Computed values

formula & space group & functional & result \\
\hline
kotoite-type Cd3(BO3)2 & - & r2SCAN meta-GGA & electron effective mass along b 0.37 m_e; electron effective mass along a 0.38 m_e; electron effective mass m_e* along the c direction 0.40 m_e \\
C6H14S2Te & P-1 & r²SCAN+rVV10 & effective electron mass along a direction 2° from [010] 0.54 m_e; electron effective mass m_e* at 6° from c 3.6 m_e; conduction-band effective mass 5° off the bc-plane normal 9.0 m_e \\